Calculated properties

Compound; Symmetry; Theory; V/N [A^3/atom]
RbAlP2O7; P-1; DFT-r2SCAN; 12.8
K4AtO6; R-3c; DFT-r2SCAN; 18.5